First-principles data

## Pd₂Al₃ in P-3m1, D5₁₃ structure, (0001)[-12-10] shear, all other stress components relaxed
r2SCAN meta-GGA results
remark: not checked against measurements; the indices depend on the axes' setting, which may be turned 180° about c from the usual one
engineering shear strain at peak shear stress: 17.5 %

## titanium diboride in P6/mmm, AlB₂-type phase, under pure shear stress on (10-10) along [-12-10]
r2SCAN meta-GGA results
remark: not checked against measurements
engineering shear strain at peak shear stress: 28 %